First-principles data

- fcc nickel, point defect Nb_Ni, site fraction 1/27: OFR2 (remark: doubtful) net spin moment of the cell 12.97 μB
- lithium aluminum selenide (Pna2_1), (010)-oriented surface, t_film = 4.1 Å: GGA-PBEsol electron affinity 3.25 eV
- TiS (P-6m2), Al substituting for Ti, 1 in 18: SCAN+rVV10 density of states within about 0.4 eV of the Fermi level 0.321 states/eV per atom
- NpOSe (P4/nmm), neutral Se vacancy, 24-atom cell: GGA-PBEsol net spin moment of the cell 26 μB, largest spin moment on one atom 2.869 μB
- Ga4InTe7 (Pmn2_1), point defect V_Ga[0] (site 1 of 2), supercell size: 24 atoms, reference: pure elements: PET-OMat-S (machine-learned potential) defect formation energy 1.69 eV
- Ge4SSe2Te (Pm), atomically thin sheet, thickness of 3 layers: OFR2 (remark: doubtful) ionization potential 4.47 eV
- cubic MoBaO3, point defect Ca_Mo, site fraction 1/8: TM density of states within about 0.4 eV of the Fermi level 0.356 states/eV per atom
- AlGa4Pd (I4/mcm), point defect Ga_Al[0], 24-atom supercell: HSE (remark: doubtful) density of states within about 0.4 eV of the Fermi level 0.218 states/eV per atom
- RhLaSb2, slab cut parallel to the (100) plane, ≈13-Å-thick layer with the outermost La substituted by Lu, indices in the ordered crystal's lattice basis: rev-vdW-DF2 work function 4.26 eV
- FeTlBr4 (Pnna), (001)-oriented surface, t_film = 10.1 Å: HISS (remark: not the ground state) net moment 0.83 μB per atom
- Y2LaMg2 (Cmcm), (001)-oriented surface, t_film = 5.5 Å: r²SCAN surface energy 0.90 J/m²
- Pd8CuSi2 (Immm): PBEsol+DMFT largest lasting moment of a d shell in the paramagnet 0.019 μB, largest instantaneous moment of a d shell 0.708 μB, mass enhancement of the quasiparticles 1.029
- silver nickelate, slab cut parallel to the (001) plane, ≈7-Å-thick layer with the outermost Ag substituted by Au, indices in the ordered crystal's lattice basis: r²SCAN work function 5.49 eV
- Cd4S3Se (Pm), point defect Cd_i[0], supercell size: 32 atoms, reference: pure elements: optB88-vdW (remark: doubtful: it includes the strain energy of another functional's geometry) defect formation energy 2.01 eV
- CoAuF6, point defect V_Au[0] in a sheet, supercell size: 32 atoms, reference: pure elements: r2SCAN+rVV10 (remark: doubtful: it includes the strain energy of another functional's geometry) defect formation energy 3.67 eV
- Mo3S5Te, point defect V_S[0] (site 4 of 5) in a sheet, 27-atom supercell: r²SCAN (remark: doubtful) electron affinity 4.23 eV